formula & system & functional & remark & energy released per atom when isolated adatoms aggregate into the cluster (positive if exothermic) [eV] \\
\hline
2-atom ruthenium cluster on oxygen-covered Mo(110) (1/2 monolayer, three-fold hollows, 2×1) & lowest-energy configuration found, surface reaction allowed & RPBE & the same calculation in r2SCAN+rVV10 missed its lab check; may include a change of the surface itself; it reacts with the surface, and a lower structure may well be missing & 0.05 \\
a 6-atom W cluster on monolayer WS2 & lowest form found, unreacted with the surface & r²SCAN+rVV10 & this method missed its lab check; the intact adatom is only metastable & 3.56 \\